First-principles data

formula & symmetry & system & method & remark & result \\
\hline
Pd2NiZn & Fm-3m & - & r2SCAN+rVV10 & - & density of states within about 0.4 eV of the Fermi level 0.743 states/eV per atom; spin polarisation near the Fermi level -71.10 %; largest spin moment on one atom 0.821 μB \\
AlTlFr2F6 & #225 & Ge_Al, 14.3% Ge doping & r²SCAN & - & lattice constant a 9.171 Å; mean distance from the doped site to its 6 nearest neighbours 1.985 Å; change in volume per atom 1.217 % \\
BiSb3S2Se2Te2 & Pm & - & HSE06+D3 & - & volume 28.9 Å³ per atom \\
VTiN & #156 & - & GGA-PBEsol & - & elastic Debye temperature 700.8 K \\
PtPd4 & I4/m & (110) surface, 4.3 Å film & r²SCAN & - & work function 4.77 eV \\
LaCaBa & #129 & (100) surface plane, 7.8 Å thick & HSE & doubtful: it includes the strain energy of another functional's geometry & surface energy 0.51 J/m² \\
Cu3Au-type SnPd3 & - & Bi_Pd, 1-in-24 replacement & HSE & doubtful: it includes the strain energy of another functional's geometry & substitution energy 1.91 eV \\
CoZrSi & #62 & - & SG4 & - & density of states within about 0.4 eV of the Fermi level 0.713 states/eV per atom \\
hexagonal lithium peroxide & - & Ge_Li (site 2 of 2), 1-in-16 replacement & r²SCAN & - & net spin moment of the cell 3 μB; largest spin moment on one atom 0.450 μB \\
GeSi3 & #59 & (001) surface plane, 16.4 Å layer with hydrogen surface passivation & HSE & - & electron affinity 3.65 eV \\
BaCa2Au2 & I4/mmm & (100) surface, 9.6 Å film & r²SCAN & doubtful & density of states within about 0.2 eV of the Fermi level 0.674 states/eV per atom \\
Mn2CoGe & P4/mmm & neutral Co vacancy, 32-atom cell, from the pure elements & r²SCAN & doubtful: it includes the strain energy of another functional's geometry & formation energy 0.96 eV \\